{"formula": "Ag2MgTiSe4", "sg": "I-4", "xc": "r2SCAN+rVV10", "electron mass (in the ab plane) [m_e]": 1.2, "electron mass (along c) [m_e]": 2.3}
{"formula": "Na3Cr2PuS6", "sg": "C2/m", "xc": "r²SCAN", "electron mass (along b) [m_e]": 1.1, "electron mass (at 7° from [101]) [m_e]": 1.2, "electron mass (at 2° from [10−1]) [m_e]": 3.7}
{"formula": "rubidium thallium selenide (RbTlSe5)", "sg": "Cm, no. 8", "xc": "r2SCAN+rVV10", "electron mass (at 11° from the normal to the bc plane) [m_e]": 0.19, "electron mass (at 11° from c) [m_e]": 0.57, "electron mass (along b) [m_e]": 0.67}
{"formula": "Mg2I3Br", "sg": "C2/m", "xc": "r2SCAN+rVV10", "electron mass (along b) [m_e]": 0.38, "electron mass (at 5° from c) [m_e]": 0.44, "electron mass (at 5° from the normal to the bc plane) [m_e]": 0.63}
{"formula": "HgNF", "sg": "P21/c, no. 14", "xc": "r2SCAN+rVV10", "electron mass (along c) [m_e]": 0.37, "electron mass (along b) [m_e]": 0.73, "electron mass (normal to the bc plane) [m_e]": 38}
{"formula": "AcRhTcO6", "sg": "P312", "xc": "r²SCAN", "electron mass (in the ab plane) [m_e]": 1.6, "electron mass (along c) [m_e]": 11}
{"formula": "KCu2(SeO4)2(OH)2", "sg": "C2/m", "xc": "r²SCAN", "electron mass (along b) [m_e]": 0.85, "electron mass (at 5° from c) [m_e]": 21}
{"formula": "ZnFeC2O6", "sg": "P-1, no. 2", "xc": "r2SCAN+U", "electron mass (at 13° from the normal to the ac plane) [m_e]": 3.4, "electron mass (at 11° from [10−1]) [m_e]": 6.2, "electron mass (at 19° from [1−11]) [m_e]": 8.9}
{"formula": "barium magnesium cadmium bromide (BaMgCdBr6)", "sg": "P-31c, no. 163", "xc": "r2SCAN+rVV10", "electron mass (in the ab plane) [m_e]": 0.44, "electron mass (along c) [m_e]": 0.54}
{"formula": "sodium chromium thorium oxide (NaCr2ThO8)", "sg": "I-4m2, no. 119", "xc": "r2SCAN+U", "electron mass (along c) [m_e]": 4.1}
{"formula": "sodium promethium yttrium fluoride (Na2PmYF8)", "sg": "I-4m2, no. 119", "xc": "r²SCAN", "electron mass (in the ab plane) [m_e]": 0.65, "electron mass (along c) [m_e]": 0.74}
{"formula": "lithium manganese chloride (Li2MnCl5)", "sg": "Cm, no. 8", "xc": "r2SCAN+U", "electron mass (along b) [m_e]": 0.71, "electron mass (at 2° from a) [m_e]": 2.2}
{"formula": "potassium zinc ruthenium fluoride (K2Zn3RuF12)", "sg": "R-3m, no. 166", "xc": "r²SCAN", "electron mass (along c) [m_e]": 17}
{"formula": "silver lead plutonium oxide (AgPbPuO5)", "sg": "C2/c, no. 15", "xc": "r²SCAN", "electron mass (at 10° from [101]) [m_e]": 3.4, "electron mass (at 11° from [10−1]) [m_e]": 4.9, "electron mass (along b) [m_e]": 41}
{"formula": "francium lanthanum fluoride (Fr3LaF6)", "sg": "C2/m, no. 12", "xc": "r²SCAN", "electron mass (at 6° from the normal to the bc plane) [m_e]": 0.41, "electron mass (along b) [m_e]": 0.44, "electron mass (at 6° from c) [m_e]": 0.50}
{"formula": "calcium magnesium oxide (CaMgO2)", "sg": "Pmmn, no. 59", "xc": "r²SCAN", "electron mass (along a) [m_e]": 0.59, "electron mass (along b) [m_e]": 0.69, "electron mass (along c) [m_e]": 1.2}